Computed values

formula; symmetry; system; method; remark; result
Ti6Al3C2N; P6322; -1.5% biaxial strain in the (0001) plane; PET-OMat-S (machine-learned potential); -; "strain energy 6.430 meV atom⁻¹; mean in-plane stress (negative in compression) -5.174 GPa"
In3GaP3Sb; Cm; +3% uniaxial strain along [010], other dimensions held; DFT-r2SCAN; -; "strain energy 7.535 meV atom⁻¹; σ (uniaxial, tension positive) 3.015 GPa"
Co3Al4; I4/mmm; -0.75% biaxial strain in the (001) plane; SevenNet-0 (machine-learned potential); doubtful: it relaxed to a cell whose proportions differ from the given one's by over 8%; "strain energy 0.702 meV atom⁻¹; mean in-plane stress (negative in compression) -1.179 GPa"
ordered Ru3Al2Si0.5Ge0.5; C2/m, monoclinic; uniaxial strain ε = +0.5% along [100]; SevenNet-0 (machine-learned potential); -; "strain energy 0.137 meV atom⁻¹; σ (uniaxial, tension positive) 0.698 GPa"
ordered Ta0.5Nb0.5As; Imm2, orthorhombic; (001) in-plane biaxial strain of +1.2%; DFT-PBEsol; -; "strain energy 4.888 meV atom⁻¹; mean in-plane stress (negative in compression) 4.000 GPa"
HfZrTiNi4As3P; Pm; +2% biaxial strain in the (001) plane, other dimensions held; MACE-MPA-0 (machine-learned potential); -; "strain energy 11.18 meV atom⁻¹; mean in-plane stress (negative in compression) 5.541 GPa"
GaSnBi; I4mm; +1% biaxial strain in the (100) plane; DFT-r2SCAN; doubtful; strain energy 1.181 meV atom⁻¹
CuThPO; P4/nmm, tetragonal; (110) in-plane biaxial strain of +2%; MACE-MPA-0 (machine-learned potential); -; "strain energy 7.709 meV atom⁻¹; mean in-plane stress (negative in compression) 3.925 GPa"